First-principles data

We ran OFR2 on Mn3Si [Pm-3n] (at 8 GPa) and found that its DOS within ~0.2 eV of EF is 1.237 states/eV per atom, its spin polarization near EF is 42.84 % and its maximum local spin moment is 0.697 μB. When Mn3Si (DO3, Fm-3m) at ambient pressure is measured, the ordered moment is 0.19 μB (for Mn, A,C site). When WMoRuNi [Pmm2] is calculated with r2SCAN meta-GGA, the DOS within ~0.2 eV of EF is 0.922 states/eV per atom and the ⟨vF⟩ is 3.545 10⁵ m/s. When Ti4Si3Ge [P2/m] is calculated with GGA-PBEsol, the DOS within ~0.2 eV of EF is 0.522 states/eV per atom. We ran rMS-RPBEl on W3TiC2Ge2 [P3m1] and found that its DOS within ~0.2 eV of EF is 0.374 states/eV per atom. When HgZr2Mo [P4/mmm] is calculated with WC, the DOS within ~0.2 eV of EF is 0.811 states/eV per atom and the ⟨vF⟩ is 3.741 10⁵ m/s. When PtAl4Ge [P4/mmm] is calculated with r2SCAN meta-GGA, the DOS within ~0.2 eV of EF is 0.189 states/eV per atom. We ran rVV10 on Ni2CuTe6 [C2/m] and found that its DOS within ~0.2 eV of EF is 0.630 states/eV per atom, its Hill shear modulus is 20.22 GPa, its Young's modulus (Voigt–Reuss–Hill average) is 53.97 GPa, its Hill-averaged Poisson ratio is 0.335, its polycrystalline P-wave velocity is 3.362 km s⁻¹ and its polycrystalline transverse sound velocity is 1.676 km s⁻¹. We ran AM05 on Ti4AlC2O [P-6m2] and found that its DOS within ~0.2 eV of EF is 0.368 states/eV per atom. When Y2Ni4AlSi3 [P-4m2] ((001)-plane biaxial strain: +1.6%, cell clamped out of plane) is calculated with BEEF-vdW (remark: doubtful), the DOS within ~0.2 eV of EF is 0.550 states/eV per atom. We ran HSE12s+SOC on Hf2Ni2SiGe3 [Amm2] and found that its DOS within ~0.2 eV of EF is 0.183 states/eV per atom. When Co2CuSn4 [C2/m] is calculated with DFT-LDA, the DOS within ~0.2 eV of EF is 0.717 states/eV per atom. When Hf3TiIr6 [Amm2] is calculated with GGA-PBEsol, the DOS within ~0.2 eV of EF is 0.797 states/eV per atom. When NbTi2SSe5 [P3m1] ((0001) plane strained biaxially by +3%) is calculated with HSEsol, the DOS within ~0.2 eV of EF is 0.312 states/eV per atom. When USn [I41/amd] is calculated with PBEsol+SOC, the DOS within ~0.2 eV of EF is 2.073 states/eV per atom, the maximum local spin moment is 2.011 μB, the largest orbital moment magnitude on any atom is 1.975 μB and the ΔE relative to P4/mmm is -30.38 meV/atom. We ran mBEEF on Mo2AlN [P63/mmc] and found that its DOS within ~0.2 eV of EF is 0.655 states/eV per atom. When Hf2VNi3 [R-3m] is calculated with r2SCAN meta-GGA, the DOS within ~0.2 eV of EF is 1.060 states/eV per atom. When BaAu [Pnma] is calculated with AM05, the DOS within ~0.2 eV of EF is 0.630 states/eV per atom. We ran r²SCAN+rVV10 on Mn2CrS6 [C2/m] and found that its DOS within ~0.2 eV of EF is 0.278 states/eV per atom, its spin polarization near EF is 72.77 % and its maximum local spin moment is 3.143 μB. When Tl2Se [P-3m1] is calculated with LDA (VWN), the DOS within ~0.2 eV of EF is 0.070 states/eV per atom. We ran r²SCAN+rVV10 on Ba4Co [Pm-3m] and found that its DOS within ~0.2 eV of EF is 1.358 states/eV per atom. We ran DFT-LDA on Co2Au2InSb [P-6m2] and found that its DOS within ~0.2 eV of EF is 0.887 states/eV per atom, its spin polarization near EF is -27.92 % and its maximum local spin moment is 0.361 μB. We ran SOGGA11 on Fe2CrMn [Fm-3m] and found that its DOS within ~0.2 eV of EF is 1.112 states/eV per atom, its ⟨vF⟩ is 2.249 10⁵ m/s, its spin polarization near EF is 47.35 %, its Hill shear modulus is 76.36 GPa, its Young's modulus (Voigt–Reuss–Hill average) is 199.6 GPa and its c11 is 227.2 GPa. We ran GGA-PBEsol on LaAu3Al2 [P6/mmm] and found that its DOS within ~0.2 eV of EF is 0.526 states/eV per atom, its Hill shear modulus is 42.76 GPa, its Young's modulus (Voigt–Reuss–Hill average) is 114.3 GPa, its c11 is 157.8 GPa, its c12 is 84.13 GPa and its c13 is 94.29 GPa. When RbAuF4 [P4/mmm] is calculated with r2SCAN meta-GGA, the DOS within ~0.2 eV of EF is 0.155 states/eV per atom. We ran MS-PBEl on InSc2BSb4 [P-4m2] and found that its DOS within ~0.2 eV of EF is 0.172 states/eV per atom. We ran r²SCAN+SOC on Mn3NbFe2 [P4/mmm] and found that its DOS within ~0.2 eV of EF is 1.070 states/eV per atom, its maximum local spin moment is 3.475 μB and its largest orbital moment magnitude on any atom is 0.042 μB. We ran AM05 on Ag8Pb [I4/mmm] (remark: doubtful: the k-mesh, or the interpolation on it, may be too coarse) and found that its DOS within ~0.2 eV of EF is 0.233 states/eV per atom. We ran vdW-DF-cx on Pd3NiCu2 [P4/mmm] and found that its DOS within ~0.2 eV of EF is 0.869 states/eV per atom, its spin polarization near EF is -59.88 % and its maximum local spin moment is 0.856 μB. We ran WC on RhPtCuAl3 [Pmm2] (on the lattice of NiPtCuAl3) and found that its DOS within ~0.2 eV of EF is 0.512 states/eV per atom. We ran PBEsol+SOC on K2MoF6 [P-3m1] and found that its DOS within ~0.2 eV of EF is 0.814 states/eV per atom, its maximum local spin moment is 1.663 μB and its largest orbital moment magnitude on any atom is 0.257 μB. When Ta4W5 [P-3m1] is calculated with LDA (VWN), the DOS within ~0.2 eV of EF is 0.603 states/eV per atom. We ran GGA-PBEsol on Y2BiS2 [I4/mmm] and found that its DOS within ~0.2 eV of EF is 0.447 states/eV per atom.